Simulation summary

compound & symmetry & method & directionally averaged hole effective mass (harmonic mean) [mₑ] \\
\hline
trigonal Sn4Pb2STe5 & #156 & r2SCAN meta-GGA & 0.074 \\
tetragonal copper(I) tetrathiophosphate (Cu3PS4) & #121 & TASK & 0.563 \\